First-principles data

| Crystal | System | Theory | Remark | Zn 1s binding energy shift without final-state effects, relative to the Zn average in the defect-free film [eV] | Defect-induced initial-state shift in the Zn 1s binding energy of the same atom [eV] |
|---|---|---|---|---|---|
| amorphous In-Zn mixed oxide with a molar In-to-Zn ratio of 2:1 | Zn atom (bonded to 3 O; to 4 O without the defect; 2.39 Å from the defect) at an O vacancy holding one H (charge -1; as H on metal; the missing O was bonded to 3 In; nearest metals In at 1.5 Å, In at 2.1 Å, In at 2.4 Å, Zn at 2.4 Å and In at 3.6 Å) | DFT-r2SCAN | not checked against measurements; a learned potential made the glass; it may ionize in a larger cell; metals trap two of the electrons, and in HSE06 such forms are almost never as stable as charge +1; includes a lasting rearrangement of the glass; without the cell's charged background, about 0.2 eV higher per unit of positive charge; with the core hole its sign may differ | 1.06 | 0.78 |
| amorphous In-Zn mixed oxide with a molar In-to-Zn ratio of 1:1 | Zn atom (neighbours O at 1.93, 1.96, 2.00 and 2.01 Å; nearest metal Zn at 2.79 Å; 2.26 Å from the defect) at an O vacancy (charge +2; the missing O was bonded to 1 In and 3 Zn; nearest metals Zn at 2.3 Å, Zn at 2.3 Å, Zn at 2.5 Å, In at 2.5 Å and Zn at 3.0 Å) | DFT-r2SCAN | not checked against measurements; a learned potential made the glass; without the cell's charged background, about 0.2 eV higher per unit of positive charge; with the core hole its sign may differ | 0.56 | 1.20 |
| amorphous In-Zn oxide (In:Zn = 1:5) | Zn atom (bonded to 4 O; to 5 O without the defect; 2.36 Å from the defect) at an O vacancy holding one H (charge -1; as H on metal; the missing O was bonded to 4 Zn; nearest metals Zn at 1.8 Å, Zn at 1.9 Å, Zn at 2.4 Å, Zn at 2.6 Å and Zn at 3.2 Å) | DFT-r2SCAN | not checked against measurements; a learned potential made the glass; it may ionize in a larger cell; metals trap two of the electrons, and in HSE06 such forms are almost never as stable as charge +1; without the cell's charged background, about 0.2 eV higher per unit of positive charge; with the core hole its sign may differ | 0.26 | 0.47 |
| amorphous Ga-Zn mixed oxide with a molar Ga-to-Zn ratio of 1:2 | Zn atom (bonded to 5 O; 2.93 Å from the defect) at interstitial H (charge +1; as a hydroxyl; nearest metals Ga at 2.4 Å, Zn at 2.4 Å, Zn at 2.4 Å, Zn at 2.7 Å and Zn at 2.9 Å) | DFT-r2SCAN | not checked against measurements; a learned potential made the glass; includes a lasting rearrangement of the glass; without the cell's charged background, about 0.2 eV higher per unit of positive charge; with the core hole its sign may differ | 0.10 | 0.10 |
| amorphous In-Ga-Zn-O (In:Ga:Zn = 1:1:4) | Zn atom (bonded to 4 O; 2.55 Å from the defect) at interstitial H (charge +1; as a hydroxyl; nearest metals Zn at 2.3 Å, Zn at 2.5 Å, Zn at 2.5 Å, In at 2.6 Å and Ga at 2.7 Å) | DFT-r2SCAN | not checked against measurements; a learned potential made the glass; without the cell's charged background, about 0.2 eV higher per unit of positive charge; with the core hole its sign may differ | 0.04 | 0.02 |
| low-density a-InGaZnO₄ (ρ = 5.53 g/cm³) | Zn atom (bonded to 4 O; 2.69 Å from the defect) at interstitial H (charge +1; as a hydroxyl; nearest metals In at 2.6 Å, Zn at 2.7 Å, In at 2.8 Å, Ga at 3.0 Å and In at 3.1 Å) | DFT-r2SCAN | not checked against measurements; a learned potential made the glass; without the cell's charged background, about 0.2 eV higher per unit of positive charge; with the core hole its sign may differ | -0.13 | 0.23 |
| amorphous In-Zn mixed oxide with a molar In-to-Zn ratio of 1:3 | Zn atom (neighbours O at 1.89, 1.90 and 2.33 Å; H at 1.66 Å; nearest metal Zn at 2.60 Å; 1.66 Å from the defect) at an O vacancy holding one H (charge -1; as H on metal; the missing O was bonded to 1 In and 3 Zn; nearest metals Zn at 1.9 Å, Zn at 2.0 Å, Zn at 2.1 Å, In at 2.1 Å and Zn at 3.0 Å) | DFT-r2SCAN | not checked against measurements; a learned potential made the glass; it may ionize in a larger cell; metals trap two of the electrons, and in HSE06 such forms are almost never as stable as charge +1; without the cell's charged background, about 0.2 eV higher per unit of positive charge; with the core hole its sign may differ | 1.16 | 0.29 |
| amorphous In-Ga-Zn-O (In:Ga:Zn = 2:3:1) | Zn atom (bonded to 4 O; 2.14 Å from the defect) at an O vacancy (charge 0; the missing O was bonded to 2 In, 1 Ga and 1 Zn; nearest metals Ga at 1.6 Å, In at 1.7 Å, Zn at 2.1 Å, In at 2.5 Å and In at 3.5 Å) | DFT-r2SCAN | not checked against measurements; a learned potential made the glass; with the core hole its sign may differ | 0.48 | 0.20 |
| amorphous Ga-Zn mixed oxide with a molar Ga-to-Zn ratio of 1:1 | Zn atom (bonded to 4 O; 3.29 Å from the defect) at an O vacancy (charge 0; the missing O was bonded to 2 Ga and 1 Zn; nearest metals Ga at 1.4 Å, Zn at 1.8 Å, Ga at 2.1 Å, Ga at 3.3 Å and Zn at 3.3 Å) | DFT-r2SCAN | not checked against measurements; a learned potential made the glass; with the core hole its sign may differ | 0.60 | 0.06 |
| amorphous In-Ga-Zn oxide (In:Ga:Zn = 2:1:2) | Zn atom (with a share of the trapped electrons; neighbours O at 1.99, 2.06 and 2.14 Å; nearest metal Zn at 2.50 Å; 1.78 Å from the defect) at an O vacancy (charge 0; the missing O was bonded to 1 In, 1 Ga and 2 Zn; nearest metals Zn at 1.6 Å, Ga at 1.8 Å, Zn at 1.8 Å, In at 2.9 Å and Zn at 3.4 Å) | DFT-r2SCAN | not checked against measurements; a learned potential made the glass; with the core hole its sign may differ | 0.74 | 0.55 |
| amorphous Ga-Zn oxide (Ga:Zn = 1:5) | Zn atom (bonded to 4 O; 3.52 Å from the defect) at interstitial H (charge -1; as H on metal; nearest metals Zn at 1.7 Å, Zn at 2.0 Å, Zn at 2.2 Å, Zn at 3.0 Å and Ga at 3.2 Å) | DFT-r2SCAN | not checked against measurements; a learned potential made the glass; usually not the lowest form at this charge; without the cell's charged background, about 0.2 eV higher per unit of positive charge; with the core hole its sign may differ | -0.19 | -0.20 |
| amorphous In-Ga-Zn-O (In:Ga:Zn = 1:3:6) | Zn atom (bonded to 4 O; to 3 O without the defect; 3.42 Å from the defect) at an O vacancy (charge +2; the missing O was bonded to 1 Ga and 3 Zn; nearest metals Ga at 2.1 Å, Zn at 2.4 Å, Zn at 2.4 Å, Zn at 2.6 Å and Zn at 2.9 Å) | DFT-r2SCAN | not checked against measurements; a learned potential made the glass; includes a lasting rearrangement of the glass; without the cell's charged background, about 0.2 eV higher per unit of positive charge; with the core hole its sign may differ | 0.35 | 0.07 |